Simulation summary

PBEsol on r2SCAN geometries gives Li interstitial in a-Ni₅₅W₄₅ (relaxed from the largest voids, mean over sites) (remark: not checked against measurements; a learned potential made the glass; other atoms move most in some hops; some hops end in hardly any well) a solution energy at the easiest hop's saddle against bulk Li of 2.44 eV.
B3LYP-D4/C-PCM gives TS2 for the aqueous H₂O₂ oxidation of the Si-Si bond in the Si(SiH₃)₂(OH)-SiH₃ silicon cluster (4 further explicit waters, etchant at 1 mol/L, multistep oxidation; at this point: Si-O forms, Si-Si breaks, O-O breaks and H transfer) a length of the Si–Si bond to the leaving group of 2.472 Å and an imaginary-mode frequency νi (magnitude) of 116 cm⁻¹.
r2SCAN+rVV10 gives a top Cd atom (originally bonded to 7 F) carrying 1 NH3 on CdF2(111) (1.50 nm² cell) a Bader partial charge on the cadmium atom of 1.46 e, a combined Bader charge of the ligands of 0.17 e, a Δz of the Cd atom (positive outward) of 0.06 Å, a minimum bond length of the Cd atom to the surface of 2.29 Å and a number of remaining Cd–surface bonds of 4.
DD-PBE0 on HSE06 geometries gives B on Si's site next to Y on Hf's site in HfSiO4 in I41/amd (charge -1, spin 1/2, about Cs symmetry, nucleus: O with 1 Si at 1.63 Å and 2 Hf at 2.12 to 2.24 Å, 4.56 Å from the atom with the most spin, mean of 2 alike) an a_iso(¹⁷O) of -2.44 MHz, an A_dip(¹⁷O) (A∥ = A_iso + 2A_dip) of -2.39 MHz and an integrated spin magnetization in the atom's Voronoi volume of 0.012 electrons.
HSE06 ΔSCF on r2SCAN geometries gives a carbon–yttrium defect pair (CAl–YAl) in corundum (alumina) (charge +1, atom: O with 1 C at 1.30 Å, 1 Al at 2.02 Å and 1 Y at 2.38 Å, 1.3 Å from the defect) (remark: such values missed their lab check) an O 1s core-level shift relative to the perfect crystal of 2.96 eV.
r2SCAN+rVV10 gives the band of the Ga-O stretch of OH bonded to Ga (the lower in wavenumber of 2 such; one mode per cell) at the reacting site before the step O-ZrCl3* + H2O → O-ZrCl2(OH)* + HCl (earlier: ZrCl4 binds at O-H and loses Cl as HCl) on amorphous InGaZnO₄ with 6.9 OH/nm² (1.2 nm² cell) (remark: such values missed their lab check in r2SCAN+rVV10; one small patch, and a learned potential made the glass; other bonds also changed, which the equation doesn't show) a vibrational frequency in the harmonic approximation of 637 cm⁻¹.
DFT (PBEsol) gives an isolated Mo adatom on Ti(0001) under 3% biaxial compressive strain (remark: the program warned about an electronic state; functionals disagree on its spin; the clean slab's structure differs between functionals) a nearest Ti neighbor distance in the transition-state geometry of the most favorable hop of 2.22 Å, a Δz from the clean surface's topmost atom, at the saddle point of the hop with the lowest activation energy of 1.24 Å and an unsigned Hirshfeld spin moment of the adatom in the transition state for the easiest hop of 0.00 μB.
DFT (r2SCAN) predicts that an In atom (bonded to 5 O; 2.85 Å from the defect) at interstitial H (charge +1; as a hydroxyl; nearest metals Zn at 2.5 Å, In at 2.6 Å, In at 2.6 Å, Zn at 2.7 Å and In at 2.8 Å) in amorphous In-Zn oxide (In:Zn = 2:1) (remark: such values missed their lab check, which had only other elements; a learned potential made the glass) has a ¹¹⁵In NMR quadrupolar coupling parameter C_Q of 75 MHz and a ηQ of 0.82.